At the ωB97X-D3(BJ) level, gaseous BiI (name: bismuth monoiodide) shows a Hirshfeld charge on the Bi atom of 0.16 e, a Hirshfeld charge on the I atom of -0.16 e, a Hirshfeld spin population on the Bi atom of 1.81 and a Hirshfeld spin population on the I atom of 0.18.